First-principles data

Formula & System & Method & Remark & Result \\
\hline
low-density amorphous InGaZnO₄ (5.24 g/cm³) & Ga atom (bonded to 4 O at 1.82 to 1.87 Å) (the lower in coupling of 2 such), defect-free, quenched sample 6 & HSE06 on r2SCAN geometries & such values missed their lab check; a learned potential made the glass & quadrupole coupling C_Q of ⁷¹Ga 13.1 MHz \\
Cd-substituted polar orthorhombic Hf₀.₅Zr₀.₅O₂ with Cd on 3.12% of cation sites and 1.56% of the O sites vacant to compensate it & stress-free, one quasi-random Zr16Hf15CdO63 cell, single domain, axis 1 the long one and 3 along the polarization as counted from fluorite & LDA & not checked against measurements & piezoelectric constant d33 -2.7 pm/V; piezoelectric constant d31 -0.4 pm/V; piezoelectric constant d32 -2.8 pm/V; piezoelectric constant d15 -1.1 pm/V; piezoelectric constant d24 8.4 pm/V; piezoelectric constant d33,f of a clamped film (along c) -3.80 pm/V \\
zincblende Ge₀.₅Si₀.₅ & As atom occupying a Ge lattice site & r2SCAN & - & Bader charge of the As atom (defect charge +1) -1.09 e; Bader charge of the As atom (defect charge 0) -0.98 e \\
amorphous In-Zn mixed oxide with a molar In-to-Zn ratio of 5:1 & In atom (neighbours O at 2.00, 2.06, 2.10, 2.18 and 2.33 Å; nearest metal In at 3.24 Å; 2.87 Å from the defect) at interstitial H (charge +1; as a hydroxyl; nearest metals In at 2.5 Å, In at 2.6 Å, In at 2.7 Å, In at 2.9 Å and In at 3.0 Å) & LAK on r2SCAN geometries & such values missed their lab check, which had only other elements; a learned potential made the glass & quadrupole coupling C_Q of ¹¹⁵In -223 MHz; field-gradient asymmetry η 0.88 \\
baddeleyite-type hafnia & vacancy–N defect pair (V_{O}–N_{O}), charge 0, spin 1/2, on the O site with 4 Hf at a mean 2.20 Å and the O site with 3 Hf at a mean 2.08 Å, about C1 symmetry & r2SCAN on HSE06 geometries & - & net spin on all the Hf atoms 0.66 electrons; net spin on all the N atoms 0.06 electrons; net spin on all the O atoms 0.28 electrons \\
transition state of the gas-phase protolysis Si(CH3)3(N(CH3)2) + CH3OH → Si(CH3)3(OCH3) + HN(CH3)2 & singlet path & ωB97X-D3(BJ) & - & Si-N distance (breaking bond) 1.89 Å; Si-N Mayer bond order (breaking bond) 0.77; H-O distance (breaking bond) 1.33 Å; H-O Mayer bond order (breaking bond) 0.37; Si-O distance (forming bond) 2.25 Å; Si-O Mayer bond order (forming bond) 0.39 \\
Σ83 (735)[11-2] symmetric tilt grain boundary in diamond-cubic Si & - & r2SCAN & from thin grains and few k-points, so it can be tenths of an eV off & theoretical band gap 1.12 eV \\
a-SiO₂ (4.1 Si-CH₃/nm²) & C atom (in CH3; bonded to 3 H, and to Si of the surface) of reacted AlMe3 (split into C2H6Al (on O) and CH3 (on Si)), coverage 0.69 per nm² & PBEsol ΔSCF on r2SCAN+rVV10 geometries & not checked against measurements; one small patch, and a learned potential made the glass; other products may be lower & core-level C 1s binding-energy shift (relative to C bonded to 3 H and Al in gaseous AlMe3) -0.27 eV \\